DFT results

Within HSE06, AgCaGaMgSe4 (I-4) is found to have an E_f of -1.11 eV/atom.

Ca2RhF8 (C2/m) was studied in r²SCAN, where its E_f equals -3.10 eV/atom.

As3Ba2La4N2 (I4/mmm) was studied in PBEsol, where its E_f equals -1.27 eV/atom.

A two-dimensional crystal of Bi4GeSnTe8 (P2/m) (1 layer) was studied in LDA (remark: doubtful: it includes the strain energy of another functional's geometry), where its E_f equals -0.14 eV/atom.